Simulation summary

Formula  Symmetry  System  Method  Calculated largest E$_g$ near the Fermi energy [eV]  Calculated HOMO-LUMO gap [eV]
In3N2P  Cc  -  HISS  0.792  0.792
InGaSSe  Pmn2$_1$  neutral Va$_{\mathrm{S}}$ defect, 32-site supercell  HSE06  0.984  0.984